Compound & Space group & System & Functional & Remark & Vertical emission energy if radiative (hole capture at charge -2) [eV] & Vertical photoionization energy (hole release from charge -1) [eV] \\
\hline
monoclinic HfO2 & P21/c & Rh atom occupying a Hf lattice site (RhHf), total spin moment of 0 μB in the -1 charge state and 1 μB in the -2 charge state & HISS & the host also self-traps holes; such values missed their lab check & 3.11 & 6.11 \\